Simulation summary

AuLiBrI (P3m1) was studied in PET-MAD-S 1.6+D3(BJ) (machine-learned potential), where its formation energy from the elements equals -0.83 eV per atom.
HfSn3S8 (R-3m) was studied in GGA-PBEsol (remark: doubtful: it includes the strain energy of another functional's geometry), where its formation energy from the elements equals -0.68 eV per atom.
ordered Ta$_{0.5}$Nb$_{0.5}$N (P$\bar{6}$m2) was studied in optB88-vdW, where its formation energy from the elements equals -1.55 eV per atom.
HfZrCN (R3m) was studied in MACE-MPA-0 (machine-learned potential), where its formation energy from the elements equals -1.43 eV per atom.
ordered Sn$_{0.5}$Si$_{0.5}$SSe (P2/m) was studied in PBE+D3(BJ), where its formation energy from the elements equals -0.44 eV per atom.
Within LDA, VNb$_2$TaO$_8$ (P2/m) (remark: doubtful: it includes the strain energy of another functional's geometry) is found to have a formation energy from the elements of -2.92 eV per atom.
SnSb$_7$ (R3m) was studied in PBE+D3(BJ) (remark: doubtful: it includes the strain energy of another functional's geometry), where its formation energy from the elements equals 0.02 eV per atom.
Within GGA-PBE, Sr$_2$ZrSnO$_6$ (P4/mcc) is found to have a formation energy from the elements of -2.77 eV per atom.
PbSi$_6$C$_4$Ge$_3$ (R3m) was studied in LAK (remark: doubtful: it includes the strain energy of another functional's geometry), where its formation energy from the elements equals 0.29 eV per atom.
HfNb$_6$N$_7$ (R$\bar{3}$m) was studied in GGA-PBE (remark: doubtful: it includes the strain energy of another functional's geometry), where its formation energy from the elements equals -1.29 eV per atom.
Within rVV10, TiMo$_3$S$_8$ (P$\bar{6}$m2) is found to have a formation energy from the elements of -1.04 eV per atom.
LaAg$_5$ (P6/mmm) was studied in MACE-MPA-0 (machine-learned potential), where its formation energy from the elements equals -0.17 eV per atom.
MnCoB$_2$ (P2$_1$/m) was studied in SevenNet-l3i5 (machine-learned potential), where its formation energy from the elements equals -0.43 eV per atom.
Within GGA-PBEsol, ordered RbMg$_{0.5}$Zn$_{0.5}$H$_3$ (Fm$\bar{3}$m) is found to have a formation energy from the elements of -0.16 eV per atom.
ordered SnSe$_{0.5}$Te$_{1.5}$ (P3m1) was studied in rev-vdW-DF2, where its formation energy from the elements equals -0.08 eV per atom.
ZrSiO$_4$ (C2/m) was studied in r²SCAN, where its formation energy from the elements equals -3.20 eV per atom. When ZrSiO4 (zircon, I41/amd) is measured, the formation enthalpy is -2033.4 kJ/mol (298 K).
Within GGA-PBEsol, TiP (Fm$\bar{3}$m) (relaxed from C2/m) is found to have a formation energy from the elements of -1.19 eV per atom. Measurements on TiP (hexagonal, P63/mmc) find a formation enthalpy of -283 kJ/mol, or -1.47 eV/atom (298 K).
Within AM05, ordered W$_{0.5}$Mo$_{0.5}$S$_3$ (Cmmm) (remark: doubtful: it includes the strain energy of another functional's geometry) is found to have a formation energy from the elements of -0.06 eV per atom.
Ti$_3$C$_2$Si MAX phase was studied in GGA-PBE, where its formation energy from the elements equals -0.88 eV per atom.
Within rev-vdW-DF2, SnHf$_3$Se$_2$Te$_6$ (P3m1) is found to have a formation energy from the elements of -0.57 eV per atom.
Within LAK, YInGa$_2$O$_6$ (P$\bar{3}$m1) (remark: doubtful: it includes the strain energy of another functional's geometry) is found to have a formation energy from the elements of -2.58 eV per atom.
Nb$_2$Al$_3$C$_4$ (P6$_3$/mmc) was studied in LDA (remark: doubtful: it includes the strain energy of another functional's geometry), where its formation energy from the elements equals -0.31 eV per atom.
Within GGA-PBE, MnCo$_2$NiC$_2$ (C222) is found to have a formation energy from the elements of 0.27 eV per atom.
FeCo$_2$PdNi$_4$ (P$\bar{4}$m2) was studied in MACE-MPA-0 (machine-learned potential), where its formation energy from the elements equals 0.00 eV per atom.
ordered Ta$_{0.25}$Nb$_{0.75}$As$_{0.5}$Sb$_{0.5}$ (Cm) was studied in GGA-PBE (remark: doubtful: it includes the strain energy of another functional's geometry), where its formation energy from the elements equals -0.36 eV per atom.
Within r²SCAN, NaAuCl$_2$ (P4/mmm) is found to have a formation energy from the elements of -1.00 eV per atom.
Within vdW-DF-cx, Ti$_2$NbMoSi$_4$ (Pmm2) is found to have a formation energy from the elements of -0.44 eV per atom.
Within MACE-MPA-0 (machine-learned potential), Si$_2$Ge$_5$C (P3m1) is found to have a formation energy from the elements of 0.28 eV per atom.
Within GGA-PBE, ordered Ta$_{0.25}$Nb$_{0.75}$C (Cmmm) is found to have a formation energy from the elements of -0.63 eV per atom.
In$_2$GaSe$_3$ (C2/m) was studied in LDA, where its formation energy from the elements equals -0.47 eV per atom.
Within GGA-PBEsol, BaPbW$_2$O$_8$ (I$\bar{4}$) is found to have a formation energy from the elements of -2.31 eV per atom.
Al$_2$B$_2$N$_3$As (Pmm2) was studied in PBE+D3, where its formation energy from the elements equals -0.41 eV per atom.